According to optB88-vdW//rev-vdW-DF2, SiCl₂N(CH₃)₂* → N(CH₃)₂* + SiCl₂* on the Si-terminated C49-TiSi₂(021) surface (a < c < b) (remark: the same calculation in rev-vdW-DF2 missed its lab check; the barrier may be too low, as DFT didn't follow the whole path) has an activation energy (Ea) relative to the adsorbed reactant state of 0.38 eV. At the rev-vdW-DF2 level, BO* dissociation to B* and O* on the Ru(101̄5) surface (remark: this method missed its lab check; the barrier may be too low, as DFT didn't follow the whole path) shows an activation energy (Ea) relative to the adsorbed reactant state of 1.62 eV. At the optB88-vdW//rev-vdW-DF2 level, Si(CH₃)₃(N(CH₃)₂)* → Si(CH₃)₃* + N(CH₃)₂* on the W(110) surface (remark: the same calculation in rev-vdW-DF2 missed its lab check; only an estimate, as no saddle converged) shows an activation energy (Ea) relative to the adsorbed reactant state of 0.83 eV and an ETS relative to the gas-phase reactant of -0.34 eV. At the rev-vdW-DF2 level, the dissociation of adsorbed CH₂C into adsorbed CHC and H on Co(0001) (remark: this method missed its lab check) shows an activation energy (Ea) relative to the adsorbed reactant state of 0.66 eV. At the RPBE//rev-vdW-DF2 level, cyclo[CCCCH(O)CHCH](ads) → CCHCHCH(O)CC(ads) on Mo(321) (remark: the barrier may be too low, as DFT didn't follow the whole path) shows an activation energy (Ea) relative to the adsorbed reactant state of 0.66 eV. According to optB88-vdW//rev-vdW-DF2, the reaction HCl* → Cl* + H* on Si-terminated tetragonal MoSi2(112) precovered with 3.2 CH per nm² (1.24 nm² cell) (remark: the same calculation in rev-vdW-DF2 missed its lab check on clean surfaces' barriers) has an activation energy (Ea) relative to the adsorbed reactant state of 0.03 eV, an Ea,rev (from separately adsorbed products) of 2.20 eV and a coverage-induced shift of the transition-state energy from its clean-surface value, both relative to the gas phase of -0.25 eV. At the optB88-vdW//rev-vdW-DF2 level, the surface reaction CH₃CH(CH₃)NCCHN_ads → CH₃C(CH₃)NCCHN_ads + H_ads on CoSi(100), Co/Si termination (remark: the same calculation in rev-vdW-DF2 missed its lab check) shows an activation energy (Ea) relative to the adsorbed reactant state of 1.13 eV. According to r2SCAN+rVV10//rev-vdW-DF2, the surface reaction BBB_ads → B2_ads + B_ads on CoAl(110), Al/Co termination (remark: the same calculation in rev-vdW-DF2 missed its lab check; the saddle has no imaginary mode on a rigid slab; the slab's lower magnetic state isn't used) has an activation energy (Ea) relative to the adsorbed reactant state of 1.15 eV. According to optB88-vdW//rev-vdW-DF2, the reaction IrHCl2* → IrCl2* + H* on Ir(111) (remark: the same calculation in rev-vdW-DF2 missed its lab check) has an activation energy (Ea) relative to the adsorbed reactant state of 0.35 eV. According to r2SCAN+rVV10//rev-vdW-DF2, the reaction Mo(CH3NCH2)* → Mo* + CH3NCH2* on Si-terminated Mo3Si(110) (remark: the same calculation in rev-vdW-DF2 missed its lab check) has an activation energy (Ea) relative to the adsorbed reactant state of 1.17 eV. At the rev-vdW-DF2 level, Al–amidinate bond cleavage in Al(CH₃CH(CH₂)CH₃)(Me-amd)* yielding Al(CH₃CH(CH₂)CH₃)* + Me-amd* on NiAl(110) with Al/Ni termination (Me-amd: N,N'-dimethylacetamidinate) (remark: this method missed its lab check; the saddle has no imaginary mode on a rigid slab) shows an activation energy (Ea) relative to the adsorbed reactant state of 0.63 eV. According to optB88-vdW//rev-vdW-DF2, the reaction NiCp2* → Ni(cyclo[CCHCHCHCH])(Cp)* + H* on Ni/Si-terminated NiSi(111) precovered with 2.6 Si per nm² (1.54 nm² cell) (remark: the same calculation in rev-vdW-DF2 missed its lab check on clean surfaces' barriers) has an activation energy (Ea) relative to the adsorbed reactant state of 1.13 eV, an ETS relative to the gas-phase reactant of -0.48 eV and a coverage-induced shift of the transition-state energy from its clean-surface value, both relative to the gas phase of 0.43 eV. At the r2SCAN+rVV10//rev-vdW-DF2 level, the dissociation step *SiH(CH₃)₂ → *SiHCH₃ + *CH₃ on the (111) facet of Ni (remark: the same calculation in rev-vdW-DF2 missed its lab check) shows an activation energy (Ea) relative to the adsorbed reactant state of 0.62 eV. According to RPBE//rev-vdW-DF2, the surface reaction TiH(NH)F_ads → Ti(NH)F_ads + H_ads on TiN(100), N/Ti termination has an activation energy (Ea) relative to the adsorbed reactant state of 1.51 eV. At the optB88-vdW//rev-vdW-DF2 level, the reaction SiI* → I* + Si* on Si-terminated TiSi(210) (axes b < c < a) (remark: the same calculation in rev-vdW-DF2 missed its lab check) shows an activation energy (Ea) relative to the adsorbed reactant state of 0.13 eV. At the r2SCAN+rVV10//rev-vdW-DF2 level, the reaction chain-C6* → CCCCC* + C* on Al/Ir-terminated IrAl(110) (chain-C6: a chain of bare carbon atoms) (remark: the same calculation in rev-vdW-DF2 missed its lab check) shows an activation energy (Ea) relative to the adsorbed reactant state of 2.04 eV.